Formula & Method & Remark & ΔE$_{ex}$ (exchange with a surface atom) [eV] \\
\hline
single molybdenum adatom on Cu(111) whose surface layer is a quarter Au & r²SCAN+rVV10 & the added element's arrangement is assumed & -0.164 \\